Crystal  Case  Theory  Remark  Result
clean W(110) surface  reaction MoCl5 → MoCl4* + Cl* at a full inhibitor layer of thiophene (bound by thiophene → C4H4S*; 2.7 per nm²), surface cell area 1.48 nm²  r2SCAN+rVV10  not checked against measurements; from a constrained structure, not a true saddle; the adsorbed precursor is ionized, so this holds only at about one per cell  activation energy E$_a$ referenced to the adsorbed state 0.73 eV
Si(100)-(2×1):H, one H per surface dimer atom  reaction Si-H* + SiMe3(NMe2) → Si-NMe2* + SiHMe3 (ligand's swap with surface hydrogen), 1.18 nm² supercell  ωB97M-V//r2SCAN+rVV10  not checked against measurements  E$_a$ (relative to the adsorbed state) 1.55 eV; transition state energy with respect to the isolated reactants 1.03 eV; E$_b$,rev referenced to the adsorbed products 1.44 eV; ΔE‡_overall, largest rise from any state to a subsequent one, desorption step included 1.55 eV
amorphous SiO$_2$ with a methylated surface, used as a model of SiOCH, having 2.8 Si-CH$_3$ and 1.4 OH per square nanometer  reaction Mo(CO)6 → Mo(CO)5* + CO, surface cell area 1.45 nm²  ωB97M-V//r2SCAN+rVV10  r2SCAN+rVV10 missed its lab check on barriers; one patch of a glass that a learned potential made; the slab may have a lower form  activation energy E$_a$ referenced to the adsorbed state 1.26 eV; TS energy relative to separated reactants 0.63 eV
anatase TiO$_2$(001) with 4.7 terminal OH groups per nm², hydroxylated  etch step *Ti + *OH + HCl(g) + H2O(g) → *Ti-Cl + H2O(g) + H2O(g) (HCl turning OH into H2O, with H2O as the proton's relay), 1.28 nm² supercell  ωB97M-V//r2SCAN+rVV10  not checked against measurements; a barrierless path may exist; a higher saddle may lie on the way; the saddle covers only a later part of the step  energy barrier from the start of the reaction path 0.15 eV; TS energy relative to separated reactants -0.74 eV; max_(i<j) (E$_j$ − E$_i$) along the reaction path, including desorption 1.39 eV
bare TiN(100) slab  reaction [C4H9O3P]H* + Mo(NtBu)2(NMe2)2 → [C4H9O3P]Mo(NtBu)2(NMe2)* + HNMe2 (Mo(NtBu)2(NMe2)2 = bis(tert-butylimido)bis(dimethylamido)molybdenum) at a full inhibitor layer of butylphosphonic acid (bound by BuPO3H2 → PC4H10O3* + ½ H2; 5.6 per nm²), surface cell area 1.78 nm²  r2SCAN+rVV10  not checked against measurements; from a constrained structure, not a true saddle; its electronic state is in doubt  activation energy E$_a$ referenced to the adsorbed state 9.17 eV
dimerized Si$_{0.5}$Ge$_{0.5}$(100) with OH at the Si end and H at the Ge end of each dimer, on alternating sides of the row  etch step (*Ge)(*GeH)(*Si)Si(OH) + HCl(g) → (*Ge)(*GeH)(*Si)SiCl + H2O(g) (HCl replacing OH), silicon atom with starting bonds of 1.66 Å to oxygen, 2.36 Å to silicon and 2.40 and 2.47 Å to germanium, losing the 1.66 Å bond, 1.22 nm² simulation cell  HSE06-D3(BJ)//r2SCAN+rVV10 with a CCSD(T) cluster correction  r2SCAN+rVV10 missed its lab check on barriers; one random arrangement of the alloy  forward barrier from the adsorbed state 0.95 eV; barrier height relative to the separated reactants 0.54 eV; reverse activation barrier with respect to the adsorbed final state 1.14 eV
wurtzite-type CoO(0001) surface with a bridging OH coverage of 5.7 nm⁻² (model of the native oxide of Co)  reaction MoCl5 → MoCl5* (between the inhibitors) at a full inhibitor layer of aniline (bound by aniline + OH* → C6H6N* + H2O; 3.6 per nm²), surface cell area 1.40 nm²  optB88-vdW//r2SCAN+rVV10  not checked against measurements; its electronic state is in doubt; the adsorbed precursor is ionized, so this holds only at about one per cell; the top may be a constrained point on the way into the layer; this method nearly closes the oxide's gap  activation energy E$_a$ referenced to the adsorbed state 0.58 eV
amorphous Ta2O5 with 4.7 OH per nm²  reaction O-[C3H9Si]* + Ru(EtCp)2 → O-Ru(EtCp)* + [C3H9Si]EtCp (Ru(EtCp)2 = bis(ethylcyclopentadienyl)ruthenium) at a full inhibitor layer of (dimethylamino)trimethylsilane (bound by SiMe3(NMe2) + H* → SiC3H9* + C2H7N; 3.9 per nm²), 1.27 nm² cell  rev-vdW-DF2//r2SCAN+rVV10  not checked against measurements; crowded by its periodic images; from a constrained structure, not a true saddle; one patch of a glass that a learned potential made; the slab has a lower form  activation energy E$_a$ referenced to the adsorbed state 6.61 eV